Formula	Symmetry	Functional	Volume [Å³ per atom]
Ba$_{2}$P	I4/mmm	hybrid DFT (HSE06)	36